{"compound": "L12 Pt3Al", "system": "point defect Sn_Al, sublattice concentration 1/8", "method": "mBEEF", "remark": "doubtful: it includes the strain energy of another functional's geometry", "energy of substitution [eV]": 1.76}
{"compound": "TaVFe2P2", "space_group": "Pmn21", "method": "MS1", "N(E) within ~0.4 eV of E_F [states/eV per atom]": 0.459}